First-principles data

Compound & Symmetry & System & Theory & Remark & Log10 of the permeability in atoms/(m s) (100 °C) & Log10 of the permeability in atoms/(m s) (400 °C) & Log10 of the permeability in atoms/(m s) (800 °C) \\
\hline
cobalt aluminide & Pm$\bar{3}$m & migration of the sulfur interstitial, H$_2$S and H$_2$ partial pressures of 1 bar each, dilute-solution approximation, compound formation neglected & RPBE + harmonic transition-state theory on rescaled r2SCAN geometries and vibrations & not checked against measurements; run without spin, though r2SCAN would give the crystal moments; the small cell strains the interstitial, raising its energy; the small cell strains the saddle, raising its energy & -60.7 & -24.8 & -8.1 \\
molybdenum & Im$\bar{3}$m & migration of the fluorine interstitial, F$_2$ atmosphere at 1 bar, treated as a dilute solid solution with no compound precipitation & PBEsol + harmonic transition-state theory on rescaled r2SCAN geometries and vibrations & not checked against measurements & -8.1 & 3.4 & 8.9 \\
NiAl & Pm-3m & S migration by the interstitial mechanism, under 1 bar each of H2S and H2, as if the solution stayed dilute and no compound formed & RPBE + harmonic transition-state theory on rescaled r2SCAN geometries and vibrations & not checked against measurements; the small cell strains the saddle, raising its energy & -40.6 & -13.6 & -1.0 \\
copper & Fm$\bar{3}$m & migration of the oxygen interstitial, H$_2$O and H$_2$ partial pressures of 1 bar each, dilute-solution approximation, compound formation neglected & r2SCAN + harmonic transition-state theory & this method missed its lab check on diffusivities & -19.5 & -1.6 & 6.8 \\
ruthenium & P6$_3$/mmc & migration of the carbon interstitial, parallel to [001], where diffusion is fastest, CH$_4$ and H$_2$ partial pressures of 1 bar each, dilute-solution approximation, ignoring compound formation & PBEsol + harmonic transition-state theory on rescaled r2SCAN geometries and vibrations & the same calculation in r2SCAN missed its lab check on diffusivities & -27.6 & -2.9 & 8.8 \\
tungsten & Im$\bar{3}$m & migration of the chlorine interstitial, HCl and H$_2$ partial pressures of 1 bar each, dilute-solution approximation, compound formation neglected & r2SCAN+rVV10 + harmonic transition-state theory on rescaled r2SCAN geometries and vibrations & not checked against measurements & -111.1 & -54.1 & -27.6 \\
TiN & Fm-3m & Cl migration by the interstitial mechanism, at rest Cl takes a site of N and pushes that atom out, under 1 bar each of HCl and H2, as if the solution stayed dilute and no compound formed & PBEsol + harmonic transition-state theory on rescaled r2SCAN geometries and vibrations & not checked against measurements; the small cell strains the interstitial, raising its energy; the small cell strains the saddle, raising its energy & -145.1 & -72.8 & -39.3 \\